First-principles data

## monoclinic Li4MnCo3O8 (P2/m, no. 10)
PBE results
minimum Co–neighbor distance d_min: 1.939 Å